Relaxed structures from a DFT study of W substituting for Ti at the coincidence interface of C54 TiSi2(001) with Ta-terminated WC-type TaN(0001)

They can include metastable forms and reference structures, such as a clean host or a free molecule. Learned potentials proposed many of the starting structures, and made any amorphous part.

A slab (N57Si84Ta76Ti41W), relaxed in r2SCAN with the first 59 atoms held:
259
Lattice="11.873 4.1324 0 2.3153 12.3972 0 0 0 34.83" pbc="T T F"
N 11.844 4.145 13.745
N 8.96 4.377 13.738
N 6.085 4.59 13.733
N 10.556 6.762 13.746
N 7.686 6.989 13.722
N 4.837 7.207 13.717
N 1.982 7.398 13.747
N 12.201 9.172 13.735
N 6.466 9.595 13.705
N 3.54 9.807 13.711
N 9.671 14.342 13.713
N 4.454 2.196 13.775
N 1.575 2.393 13.783
N 3.201 4.788 13.755
N 9.325 9.377 13.777
N 10.945 11.767 13.788
N 8.063 11.978 13.762
N 5.159 12.203 13.761
N 12.563 14.166 13.763
Ta 7.452 3.585 15.12
Ta 4.952 8.907 15.101
Ta 4.6 3.892 15.247
Ta 1.677 4.059 15.21
Ta 11.893 5.793 15.221
Ta 8.993 6.063 15.205
Ta 6.201 6.26 15.228
Ta 3.402 6.442 15.21
Ta 10.73 8.451 15.205
Ta 7.803 8.623 15.22
Ta 2.095 9.028 15.248
Ta 12.369 10.837 15.216
Ta 6.556 11.261 15.179
Ta 3.634 11.432 15.209
Ta 11.091 13.462 15.218
Ta 8.157 13.649 15.183
Ta 2.965 1.464 15.34
Ta 9.436 11.041 15.331
Ta 12.641 15.888 15.252
Si 10.111 5.504 17.448
Si 2.297 7.098 17.423
Si 11.968 9.564 17.449
Si 7.32 9.838 17.435
Si 5.025 10.939 17.399
Si 9.688 13.972 17.405
Si 5.088 2.686 17.46
Si 5.08 5.472 17.479
Si 7.348 7.04 17.46
Si 12.4 7.008 17.458
Ti 7.539 4.386 17.619
Ti 4.884 8.118 17.614
Si 2.646 9.87 17.597
Si 12.076 15.005 17.581
Ti 2.792 4.176 17.679
Ti 9.619 8.371 17.657
Ti 11.904 12.332 17.666
Ti 2.766 12.532 17.655
Ti 7.364 12.45 17.655
Si 2.771 1.491 17.88
Si 9.625 11.016 17.877
W 9.537 12.703 4.599
Ta 2.969 1.472 6.51
Ta 7.471 3.66 6.473
Ta 4.585 3.861 6.507
Ta 1.71 4.081 6.514
Ta 11.966 5.82 6.499
Ta 9.082 6.037 6.508
Ta 6.207 6.252 6.498
Ta 3.322 6.467 6.501
Ta 10.7 8.426 6.507
Ta 7.82 8.643 6.503
Ta 4.938 8.866 6.497
Ta 2.061 9.083 6.505
Ta 12.332 10.811 6.478
Ta 9.433 11.007 6.522
Ta 6.54 11.249 6.473
Ta 3.676 11.47 6.509
Ta 11.078 13.444 6.519
Ta 8.141 13.667 6.522
Ta 12.67 15.824 6.505
N 4.433 2.218 8.008
N 1.588 2.41 7.983
N 11.85 4.156 7.978
N 8.969 4.37 7.971
N 6.086 4.587 7.97
N 3.205 4.806 7.982
N 10.587 6.759 7.979
N 7.701 6.976 7.976
N 4.822 7.195 7.97
N 1.943 7.412 7.972
N 12.202 9.152 7.977
N 9.318 9.328 8.005
N 6.438 9.589 7.968
N 3.56 9.806 7.977
N 10.936 11.762 7.972
N 8.053 11.98 7.97
N 5.17 12.2 7.975
N 12.589 14.175 8.004
N 9.669 14.373 7.969
Ta 2.966 1.47 9.413
Ta 7.468 3.639 9.391
Ta 4.583 3.862 9.407
Ta 1.704 4.079 9.409
Ta 11.964 5.819 9.406
Ta 9.083 6.033 9.4
Ta 6.203 6.251 9.395
Ta 3.322 6.47 9.399
Ta 10.701 8.425 9.408
Ta 7.819 8.643 9.401
Ta 4.94 8.864 9.392
Ta 2.062 9.081 9.403
Ta 12.314 10.822 9.4
Ta 9.436 11.034 9.411
Ta 6.557 11.259 9.395
Ta 3.675 11.476 9.403
Ta 11.055 13.431 9.406
Ta 8.164 13.65 9.407
Ta 12.668 15.826 9.405
N 4.823 7.195 10.845
N 6.442 9.594 10.847
N 4.464 2.193 10.869
N 1.589 2.409 10.87
N 11.847 4.152 10.861
N 8.967 4.367 10.852
N 6.085 4.583 10.853
N 3.204 4.801 10.861
N 10.582 6.761 10.86
N 7.702 6.979 10.852
N 1.943 7.412 10.858
N 12.2 9.155 10.863
N 9.322 9.373 10.862
N 3.556 9.808 10.851
N 10.935 11.761 10.862
N 8.056 11.98 10.859
N 5.172 12.203 10.863
N 12.554 14.156 10.861
N 9.668 14.369 10.852
Ta 2.965 1.468 12.335
Ta 7.467 3.639 12.29
Ta 4.583 3.856 12.314
Ta 1.704 4.075 12.317
Ta 11.957 5.819 12.316
Ta 9.081 6.037 12.303
Ta 6.2 6.252 12.294
Ta 3.326 6.465 12.304
Ta 10.699 8.433 12.313
Ta 7.825 8.654 12.3
Ta 4.942 8.866 12.281
Ta 2.059 9.081 12.308
Ta 12.321 10.821 12.312
Ta 9.443 11.039 12.33
Ta 6.557 11.261 12.301
Ta 3.67 11.477 12.304
Ta 11.054 13.424 12.31
Ta 8.168 13.643 12.306
Ta 12.662 15.821 12.312
Ti 3.793 6.25 19.617
Ti 8.614 6.257 19.622
Si 8.69 3.522 19.712
Si 6.186 4.849 19.689
Si 10.973 4.844 19.724
Si 1.405 4.879 19.692
Si 11 7.627 19.681
Si 6.231 7.652 19.696
Si 3.728 8.986 19.701
Ti 6.154 10.376 19.701
Si 13.293 11.804 19.722
Ti 8.567 14.523 19.712
Ti 1.462 2.148 19.801
Si 3.919 3.478 19.778
Si 8.487 9.016 19.783
Ti 10.943 10.355 19.798
Si 3.855 11.786 19.788
Si 8.531 11.792 19.83
Si 6.196 13.108 19.831
Si 10.867 13.123 19.804
Ti 13.302 14.524 19.777
Si 3.793 4.878 21.841
Ti 6.212 6.242 21.845
Si 3.855 7.623 21.825
Si 1.448 0.727 21.892
Ti 3.849 2.132 21.913
Si 6.282 3.533 21.862
Si 1.502 3.551 21.897
Si 8.548 4.88 21.859
Ti 1.44 6.251 21.86
Ti 10.961 6.261 21.866
Si 8.62 7.626 21.869
Si 6.145 8.963 21.859
Si 10.892 8.956 21.897
Ti 3.796 10.363 21.862
Ti 8.552 10.374 21.917
Si 6.194 11.745 21.895
Si 10.947 11.775 21.891
Si 13.277 13.123 21.873
Si 8.52 13.156 21.902
Ti 10.921 14.544 21.885
Si 13.31 15.922 21.893
Si 0.294 1.455 23.985
Si 2.604 2.812 24.026
Si 7.389 2.815 24.024
Ti 5.034 4.195 23.988
Ti 9.793 4.22 24.036
Si 2.674 5.567 24.003
Si 7.456 5.597 24.042
Si 4.99 6.919 23.955
Ti 2.635 8.306 23.984
Ti 7.366 8.289 24.027
Ti 12.125 8.313 24.021
Si 5.026 9.716 23.969
Si 9.78 9.689 24.037
Si 12.096 11.05 23.977
Si 2.585 11.058 23.975
Si 7.344 11.079 24.003
Ti 4.979 12.459 24.008
Ti 9.739 12.453 24.01
Si 12.136 13.824 23.975
Si 7.389 13.851 23.999
Si 9.705 6.91 24.053
Si 5.038 2.798 26.113
Si 5.015 5.607 26.09
Si 2.575 6.94 26.131
Si 12.151 6.899 26.113
Ti 4.998 8.316 26.075
Si 2.675 9.701 26.128
Si 7.307 9.743 26.104
Si 12.118 9.722 26.118
Si 4.932 11.065 26.142
Si 9.667 11.07 26.148
Ti 12.117 12.426 26.099
Ti 2.61 12.451 26.089
Ti 7.364 12.48 26.123
Si 9.811 13.831 26.143
Si 12.179 15.154 26.097
Si 2.715 1.441 26.152
Ti 2.643 4.191 26.203
Ti 7.397 4.165 26.22
Ti 9.764 8.341 26.23
Si 9.698 5.588 26.363
Si 7.458 6.916 26.353
Si 8.855 3.318 28.194
Si 5.965 4.981 28.213
Ti 3.751 6.215 28.241
Si 11.187 7.527 28.228
Si 3.821 8.924 28.246
Si 8.305 9.175 28.199
Ti 10.838 10.328 28.242
Ti 8.647 14.582 28.229
Ti 1.531 2.163 28.261
Si 4.012 3.372 28.254
Si 11.082 4.788 28.332
Si 1.276 5.005 28.251
Si 6.072 7.71 28.326
Ti 6.113 10.428 28.295
Si 3.789 11.841 28.257
Si 13.281 11.784 28.284
Si 8.549 11.858 28.305
Si 10.966 13.042 28.304
Si 6.178 13.125 28.298
Ti 13.373 14.473 28.288

A slab (N57Si84Ta76Ti41W), relaxed in r2SCAN with the first 59 atoms held:
259
Lattice="11.873 4.1324 0 2.3153 12.3972 0 0 0 34.83" pbc="T T F"
N 11.844 4.145 13.745
N 8.96 4.377 13.738
N 6.085 4.59 13.733
N 10.556 6.762 13.746
N 7.686 6.989 13.722
N 4.837 7.207 13.717
N 1.982 7.398 13.747
N 12.201 9.172 13.735
N 6.466 9.595 13.705
N 3.54 9.807 13.711
N 9.671 14.342 13.713
N 4.454 2.196 13.775
N 1.575 2.393 13.783
N 3.201 4.788 13.755
N 9.325 9.377 13.777
N 10.945 11.767 13.788
N 8.063 11.978 13.762
N 5.159 12.203 13.761
N 12.563 14.166 13.763
Ta 7.452 3.585 15.12
Ta 4.952 8.907 15.101
Ta 4.6 3.892 15.247
Ta 1.677 4.059 15.21
Ta 11.893 5.793 15.221
Ta 8.993 6.063 15.205
Ta 6.201 6.26 15.228
Ta 3.402 6.442 15.21
Ta 10.73 8.451 15.205
Ta 7.803 8.623 15.22
Ta 2.095 9.028 15.248
Ta 12.369 10.837 15.216
Ta 6.556 11.261 15.179
Ta 3.634 11.432 15.209
Ta 11.091 13.462 15.218
Ta 8.157 13.649 15.183
Ta 2.965 1.464 15.34
Ta 9.436 11.041 15.331
Ta 12.641 15.888 15.252
Si 10.111 5.504 17.448
Si 2.297 7.098 17.423
Si 11.968 9.564 17.449
Si 7.32 9.838 17.435
Si 5.025 10.939 17.399
Si 9.688 13.972 17.405
Si 5.088 2.686 17.46
Si 5.08 5.472 17.479
Si 7.348 7.04 17.46
Si 12.4 7.008 17.458
Ti 7.539 4.386 17.619
Ti 4.884 8.118 17.614
Si 2.646 9.87 17.597
Si 12.076 15.005 17.581
Ti 2.792 4.176 17.679
Ti 9.619 8.371 17.657
Ti 11.904 12.332 17.666
Ti 2.766 12.532 17.655
Ti 7.364 12.45 17.655
Si 2.771 1.491 17.88
Si 9.625 11.016 17.877
W 11.861 4.16 4.562
Ta 2.946 1.459 6.499
Ta 7.449 3.643 6.499
Ta 4.579 3.852 6.502
Ta 1.718 4.095 6.506
Ta 11.966 5.826 6.505
Ta 9.108 6.019 6.492
Ta 6.215 6.249 6.496
Ta 3.32 6.481 6.499
Ta 10.694 8.443 6.501
Ta 7.83 8.636 6.503
Ta 4.949 8.847 6.496
Ta 2.061 9.109 6.493
Ta 12.32 10.833 6.508
Ta 9.435 11.039 6.506
Ta 6.571 11.257 6.499
Ta 3.68 11.471 6.501
Ta 11.041 13.416 6.5
Ta 8.155 13.646 6.508
Ta 12.662 15.82 6.498
N 4.47 2.194 7.972
N 1.619 2.419 7.998
N 11.849 4.152 7.985
N 8.948 4.388 7.989
N 6.084 4.583 7.973
N 3.206 4.805 7.978
N 10.558 6.774 7.993
N 7.703 6.978 7.964
N 4.825 7.194 7.97
N 1.943 7.413 7.968
N 12.201 9.158 7.979
N 9.323 9.374 7.981
N 6.443 9.587 7.971
N 3.55 9.779 7.989
N 10.932 11.764 7.983
N 8.054 11.978 7.981
N 5.195 12.218 7.994
N 12.553 14.127 7.991
N 9.664 14.37 7.975
Ta 2.975 1.471 9.41
Ta 7.468 3.642 9.397
Ta 4.586 3.86 9.402
Ta 1.707 4.077 9.408
Ta 11.964 5.821 9.409
Ta 9.08 6.038 9.398
Ta 6.202 6.252 9.393
Ta 3.323 6.469 9.398
Ta 10.7 8.429 9.405
Ta 7.82 8.647 9.397
Ta 4.938 8.864 9.392
Ta 2.058 9.076 9.4
Ta 12.316 10.82 9.405
Ta 9.436 11.039 9.41
Ta 6.554 11.258 9.401
Ta 3.674 11.474 9.403
Ta 11.051 13.429 9.404
Ta 8.168 13.648 9.404
Ta 12.663 15.822 9.403
N 4.823 7.194 10.845
N 6.443 9.592 10.848
N 4.466 2.192 10.868
N 1.591 2.41 10.872
N 11.846 4.152 10.859
N 8.967 4.368 10.854
N 6.084 4.584 10.852
N 3.205 4.8 10.859
N 10.581 6.764 10.862
N 7.702 6.98 10.852
N 1.944 7.412 10.858
N 12.2 9.155 10.864
N 9.322 9.376 10.861
N 3.555 9.806 10.852
N 10.935 11.761 10.865
N 8.057 11.98 10.862
N 5.172 12.204 10.866
N 12.551 14.154 10.862
N 9.668 14.368 10.856
Ta 2.966 1.468 12.334
Ta 7.467 3.639 12.29
Ta 4.583 3.856 12.312
Ta 1.704 4.075 12.316
Ta 11.957 5.82 12.314
Ta 9.082 6.037 12.302
Ta 6.2 6.252 12.293
Ta 3.327 6.464 12.303
Ta 10.699 8.433 12.312
Ta 7.825 8.654 12.299
Ta 4.942 8.866 12.281
Ta 2.059 9.081 12.307
Ta 12.321 10.821 12.313
Ta 9.443 11.039 12.331
Ta 6.557 11.261 12.302
Ta 3.67 11.477 12.302
Ta 11.054 13.424 12.311
Ta 8.168 13.643 12.307
Ta 12.662 15.821 12.309
Ti 3.793 6.25 19.617
Ti 8.614 6.257 19.622
Si 8.69 3.521 19.712
Si 6.186 4.849 19.689
Si 10.973 4.844 19.724
Si 1.405 4.879 19.691
Si 10.999 7.626 19.681
Si 6.231 7.652 19.696
Si 3.727 8.986 19.701
Ti 6.154 10.376 19.701
Si 13.293 11.803 19.722
Ti 8.567 14.523 19.712
Ti 1.462 2.148 19.801
Si 3.919 3.478 19.777
Si 8.487 9.016 19.783
Ti 10.942 10.354 19.798
Si 3.855 11.786 19.788
Si 8.531 11.792 19.83
Si 6.196 13.108 19.831
Si 10.867 13.123 19.804
Ti 13.301 14.524 19.778
Si 3.792 4.878 21.841
Ti 6.212 6.242 21.844
Si 3.855 7.623 21.824
Si 1.447 0.726 21.892
Ti 3.849 2.132 21.913
Si 6.282 3.533 21.862
Si 1.501 3.55 21.897
Si 8.547 4.88 21.859
Ti 1.44 6.25 21.86
Ti 10.961 6.261 21.866
Si 8.62 7.625 21.869
Si 6.144 8.963 21.859
Si 10.892 8.956 21.897
Ti 3.795 10.363 21.862
Ti 8.551 10.374 21.917
Si 6.194 11.744 21.895
Si 10.946 11.775 21.891
Si 13.277 13.123 21.873
Si 8.52 13.156 21.902
Ti 10.921 14.544 21.885
Si 13.309 15.922 21.893
Si 0.294 1.454 23.984
Si 2.604 2.811 24.026
Si 7.388 2.814 24.023
Ti 5.033 4.195 23.988
Ti 9.792 4.219 24.036
Si 2.674 5.567 24.003
Si 7.455 5.596 24.042
Si 4.99 6.919 23.955
Ti 2.634 8.306 23.984
Ti 7.365 8.289 24.027
Ti 12.125 8.313 24.021
Si 5.026 9.716 23.969
Si 9.78 9.688 24.036
Si 12.095 11.049 23.976
Si 2.584 11.057 23.975
Si 7.343 11.079 24.003
Ti 4.979 12.458 24.008
Ti 9.739 12.452 24.01
Si 12.135 13.823 23.974
Si 7.388 13.851 24
Si 9.704 6.91 24.053
Si 5.037 2.798 26.113
Si 5.014 5.607 26.089
Si 2.575 6.94 26.13
Si 12.15 6.899 26.113
Ti 4.997 8.316 26.075
Si 2.674 9.701 26.128
Si 7.307 9.742 26.104
Si 12.118 9.722 26.117
Si 4.932 11.064 26.141
Si 9.667 11.069 26.148
Ti 12.116 12.425 26.098
Ti 2.609 12.45 26.089
Ti 7.363 12.48 26.124
Si 9.811 13.831 26.143
Si 12.178 15.153 26.097
Si 2.714 1.441 26.151
Ti 2.643 4.191 26.203
Ti 7.396 4.164 26.22
Ti 9.763 8.341 26.23
Si 9.697 5.588 26.363
Si 7.458 6.915 26.353
Si 8.854 3.316 28.194
Si 5.965 4.981 28.213
Ti 3.75 6.214 28.241
Si 11.184 7.525 28.227
Si 3.82 8.923 28.246
Si 8.305 9.175 28.199
Ti 10.837 10.327 28.242
Ti 8.646 14.581 28.229
Ti 1.53 2.162 28.261
Si 4.011 3.371 28.254
Si 11.082 4.787 28.333
Si 1.275 5.003 28.25
Si 6.071 7.71 28.326
Ti 6.112 10.428 28.294
Si 3.787 11.841 28.257
Si 13.281 11.783 28.284
Si 8.552 11.856 28.304
Si 10.966 13.041 28.304
Si 6.173 13.125 28.297
Ti 13.372 14.472 28.288

A slab (N57Si84Ta76Ti41W), relaxed in r2SCAN with the first 59 atoms held:
259
Lattice="11.873 4.1324 0 2.3153 12.3972 0 0 0 34.83" pbc="T T F"
N 11.844 4.145 13.745
N 8.96 4.377 13.738
N 6.085 4.59 13.733
N 10.556 6.762 13.746
N 7.686 6.989 13.722
N 4.837 7.207 13.717
N 1.982 7.398 13.747
N 12.201 9.172 13.735
N 6.466 9.595 13.705
N 3.54 9.807 13.711
N 9.671 14.342 13.713
N 4.454 2.196 13.775
N 1.575 2.393 13.783
N 3.201 4.788 13.755
N 9.325 9.377 13.777
N 10.945 11.767 13.788
N 8.063 11.978 13.762
N 5.159 12.203 13.761
N 12.563 14.166 13.763
Ta 7.452 3.585 15.12
Ta 4.952 8.907 15.101
Ta 4.6 3.892 15.247
Ta 1.677 4.059 15.21
Ta 11.893 5.793 15.221
Ta 8.993 6.063 15.205
Ta 6.201 6.26 15.228
Ta 3.402 6.442 15.21
Ta 10.73 8.451 15.205
Ta 7.803 8.623 15.22
Ta 2.095 9.028 15.248
Ta 12.369 10.837 15.216
Ta 6.556 11.261 15.179
Ta 3.634 11.432 15.209
Ta 11.091 13.462 15.218
Ta 8.157 13.649 15.183
Ta 2.965 1.464 15.34
Ta 9.436 11.041 15.331
Ta 12.641 15.888 15.252
Si 10.111 5.504 17.448
Si 2.297 7.098 17.423
Si 11.968 9.564 17.449
Si 7.32 9.838 17.435
Si 5.025 10.939 17.399
Si 9.688 13.972 17.405
Si 5.088 2.686 17.46
Si 5.08 5.472 17.479
Si 7.348 7.04 17.46
Si 12.4 7.008 17.458
Ti 7.539 4.386 17.619
Ti 4.884 8.118 17.614
Si 2.646 9.87 17.597
Si 12.076 15.005 17.581
Ti 2.792 4.176 17.679
Ti 9.619 8.371 17.657
Ti 11.904 12.332 17.666
Ti 2.766 12.532 17.655
Ti 7.364 12.45 17.655
Si 2.771 1.491 17.88
Si 9.625 11.016 17.877
W 7.718 6.984 4.558
Ta 2.973 1.469 6.508
Ta 7.473 3.67 6.492
Ta 4.579 3.846 6.5
Ta 1.694 4.076 6.509
Ta 11.983 5.818 6.502
Ta 9.092 6.033 6.499
Ta 6.2 6.25 6.493
Ta 3.302 6.471 6.5
Ta 10.675 8.418 6.496
Ta 7.821 8.653 6.498
Ta 4.961 8.847 6.489
Ta 2.068 9.076 6.499
Ta 12.306 10.813 6.504
Ta 9.446 11.056 6.505
Ta 6.547 11.272 6.499
Ta 3.683 11.463 6.506
Ta 11.048 13.441 6.502
Ta 8.174 13.661 6.508
Ta 12.676 15.806 6.502
N 4.469 2.193 7.983
N 1.591 2.408 7.984
N 11.853 4.149 7.976
N 8.963 4.34 7.99
N 6.09 4.556 7.988
N 3.201 4.801 7.976
N 10.607 6.779 7.993
N 7.704 6.979 7.979
N 4.801 7.215 7.985
N 1.938 7.411 7.976
N 12.199 9.155 7.971
N 9.347 9.381 7.994
N 6.413 9.603 7.987
N 3.555 9.806 7.965
N 10.934 11.766 7.979
N 8.056 11.986 7.977
N 5.174 12.201 7.981
N 12.552 14.154 7.976
N 9.67 14.372 7.969
Ta 2.971 1.469 9.412
Ta 7.468 3.637 9.396
Ta 4.587 3.859 9.404
Ta 1.707 4.077 9.407
Ta 11.964 5.819 9.407
Ta 9.086 6.035 9.4
Ta 6.202 6.252 9.395
Ta 3.322 6.47 9.399
Ta 10.704 8.431 9.405
Ta 7.821 8.649 9.399
Ta 4.935 8.867 9.391
Ta 2.056 9.08 9.398
Ta 12.316 10.822 9.404
Ta 9.436 11.039 9.409
Ta 6.554 11.258 9.401
Ta 3.672 11.475 9.401
Ta 11.052 13.429 9.402
Ta 8.168 13.647 9.404
Ta 12.665 15.822 9.403
N 4.822 7.195 10.847
N 6.441 9.594 10.849
N 3.554 9.808 10.85
N 4.466 2.191 10.867
N 1.59 2.409 10.87
N 11.847 4.151 10.861
N 8.969 4.366 10.854
N 6.084 4.583 10.854
N 3.204 4.799 10.861
N 10.583 6.762 10.862
N 7.703 6.98 10.85
N 1.943 7.413 10.857
N 12.2 9.155 10.863
N 9.323 9.377 10.863
N 10.935 11.762 10.864
N 8.057 11.981 10.863
N 5.17 12.204 10.864
N 12.551 14.154 10.859
N 9.669 14.367 10.855
Ta 2.965 1.468 12.334
Ta 7.467 3.639 12.291
Ta 4.583 3.856 12.313
Ta 1.704 4.075 12.316
Ta 11.957 5.819 12.315
Ta 9.082 6.037 12.301
Ta 6.2 6.252 12.292
Ta 3.327 6.464 12.303
Ta 10.699 8.433 12.312
Ta 7.825 8.654 12.297
Ta 4.942 8.866 12.281
Ta 2.059 9.081 12.307
Ta 12.321 10.821 12.313
Ta 9.442 11.04 12.331
Ta 6.557 11.261 12.302
Ta 3.67 11.477 12.304
Ta 11.054 13.424 12.31
Ta 8.168 13.643 12.307
Ta 12.662 15.821 12.31
Ti 3.792 6.249 19.617
Ti 8.613 6.255 19.623
Si 8.688 3.52 19.712
Si 6.185 4.848 19.689
Si 10.971 4.843 19.724
Si 1.403 4.878 19.691
Si 10.998 7.625 19.681
Si 6.23 7.651 19.696
Si 3.726 8.985 19.701
Ti 6.153 10.374 19.701
Si 13.291 11.802 19.722
Ti 8.566 14.522 19.712
Ti 1.461 2.147 19.8
Si 3.917 3.477 19.778
Si 8.486 9.015 19.783
Ti 10.941 10.353 19.798
Si 3.853 11.785 19.788
Si 8.529 11.791 19.83
Si 6.195 13.107 19.831
Si 10.865 13.122 19.804
Ti 13.3 14.522 19.778
Si 3.789 4.877 21.841
Ti 6.208 6.24 21.845
Si 3.851 7.621 21.824
Si 1.444 0.725 21.892
Ti 3.845 2.131 21.913
Si 1.498 3.549 21.897
Si 6.279 3.531 21.862
Si 8.544 4.878 21.86
Ti 1.436 6.249 21.86
Ti 10.958 6.26 21.866
Si 8.616 7.624 21.869
Si 6.141 8.961 21.859
Si 10.888 8.955 21.897
Ti 3.792 10.361 21.862
Ti 8.548 10.373 21.917
Si 6.19 11.743 21.895
Si 10.943 11.773 21.891
Si 13.274 13.121 21.873
Si 8.517 13.154 21.902
Ti 10.917 14.542 21.885
Si 13.306 15.92 21.893
Si 0.29 1.452 23.984
Si 2.599 2.809 24.026
Si 7.384 2.812 24.023
Ti 5.028 4.192 23.988
Ti 9.788 4.217 24.036
Si 2.669 5.564 24.003
Si 7.451 5.594 24.042
Si 4.985 6.917 23.955
Ti 2.63 8.303 23.984
Ti 7.361 8.287 24.027
Ti 12.12 8.311 24.021
Si 5.021 9.714 23.969
Si 9.775 9.686 24.037
Si 12.09 11.047 23.977
Si 2.58 11.055 23.975
Si 7.339 11.076 24.003
Ti 9.734 12.45 24.01
Ti 4.975 12.456 24.008
Si 7.384 13.848 24
Si 12.13 13.82 23.974
Si 9.7 6.907 24.053
Si 5.033 2.796 26.113
Si 5.009 5.605 26.089
Si 2.569 6.937 26.13
Si 12.145 6.896 26.113
Ti 4.992 8.313 26.075
Si 2.668 9.698 26.128
Si 7.301 9.74 26.104
Si 12.112 9.719 26.118
Si 4.926 11.062 26.142
Si 9.662 11.067 26.148
Ti 2.604 12.448 26.088
Ti 12.111 12.423 26.099
Ti 7.358 12.477 26.124
Si 9.805 13.829 26.143
Si 12.172 15.15 26.096
Si 2.709 1.438 26.151
Ti 2.638 4.189 26.203
Ti 7.391 4.162 26.22
Ti 9.758 8.338 26.231
Si 9.692 5.585 26.362
Si 7.453 6.912 26.352
Si 8.85 3.318 28.193
Si 5.96 4.979 28.211
Ti 3.745 6.212 28.241
Si 11.181 7.525 28.227
Si 3.814 8.922 28.246
Si 8.3 9.175 28.199
Ti 10.832 10.326 28.243
Ti 8.641 14.579 28.23
Ti 1.525 2.16 28.262
Si 4.006 3.368 28.255
Si 11.077 4.786 28.332
Si 1.27 5.003 28.251
Si 6.066 7.708 28.325
Ti 6.107 10.426 28.295
Si 3.781 11.838 28.258
Si 13.278 11.782 28.284
Si 8.546 11.855 28.305
Si 10.957 13.04 28.302
Si 6.169 13.122 28.298
Ti 13.366 14.47 28.288
